Rb2NbSeCl5 in I4mm, at a pressure of 2 GPa
functional: optB88-vdW
average volume per atom: 26.1 Å3/atom

CaMgS2 in R-3m
functional: MN12-L
theoretical smallest direct gap: 4.346 eV